DFT results

[RPBE] atomic Lu(ads) on the Lu/Si-terminated (001) plane of CrB-type LuSi, ideal truncation of the bulk crystal (remark: not checked against measurements; this ideal face wouldn't be stable in equilibrium): 300 °C effective formation energy referred to the bulk crystal at stoichiometry = 1.45 eV
[r²SCAN] amorphous In-Zn oxide (In:Zn = 2:1), In atom (neighbours O at 2.07, 2.08, 2.11, 2.27 and 2.35 Å; nearest metal In at 2.94 Å; 2.29 Å from the defect) at an O vacancy (charge +1; the missing O was bonded to 4 In; nearest metals In at 2.0 Å, In at 2.3 Å, In at 2.4 Å, In at 2.8 Å and Zn at 3.7 Å) (remark: not checked against measurements; a learned potential made the glass; the structure isn't a minimum in HSE06; it may ionize in a larger cell; this method's Ga and In couplings were 30 to 70% too small in two measured radicals; the isotropic part lacks core polarization; this form is never the stable one in HSE06): a_iso(¹¹⁵In) = 51.4 MHz, smallest-magnitude principal value of the ¹¹⁵In hyperfine tensor = 44.0 MHz, intermediate-magnitude principal value of the ¹¹⁵In hyperfine tensor = 45.3 MHz, largest-magnitude eigenvalue of the In-115 hyperfine matrix = 64.9 MHz
[transition-state theory on ωB97M-V//r2SCAN+rVV10] amorphous HfO2 with 6.7 OH/nm², reaction [C5H7O2]* + HfCp(NMe2)3 → NMe2* + [C5H7O2]Hf(C5H5)(NMe2)2* (HfCp(NMe2)3 = (cyclopentadienyl)tris(dimethylamido)hafnium) at a full inhibitor layer of acetylacetone (enol) (bound by Hacac + OH* → C5H7O2* + H2O; 3.3 per nm²), less one molecule per cell,, cell footprint 1.19 nm², gas pressure set to 10 Pa (remark: not checked against measurements; a higher saddle may lie on the way; from a constrained structure, not a true saddle; one patch of a glass that a learned potential made; other bonds change too; with estimated vibrations): log10 of the net rate per site in s⁻¹ at 150 °C, ignoring competing reactions = -25.6, log10 of the net rate per site in s⁻¹ at 250 °C, ignoring competing reactions = -21.6, log10 of the net rate per site in s⁻¹ at 350 °C, ignoring competing reactions = -18.9
[PBEsol on r2SCAN+rVV10 geometries] aluminum replacing hafnium paired with a vacancy of oxygen at the 180-degree domain wall on (010) in polar orthorhombic (Pca21) Hf0.5Zr0.5O2, tetragonal distortion in antiphase across a Pbca-like boundary, polar layers not offset, cation planes alternating along the c axis, net charge +1, pair at nonpolar parent coordinates (0, 0, 0) and (0.25, -0.25, 0.25), O site of coordination number 3, 53 Å² of boundary per pair, boundary motion with O traversing the cation plane (remark: not checked against measurements; a lower path may be missing; uncorrected for its images' field, which can attract the wall): domain-wall step barrier through the defect, easier direction = 0.786 eV, energy barrier for the DW to step through the point defect, hard direction of motion = 0.928 eV, overall DW propagation barrier across the defect site (easier direction) = 0.972 eV, E_a for domain-wall motion past the defect (overall, hard direction) = 0.972 eV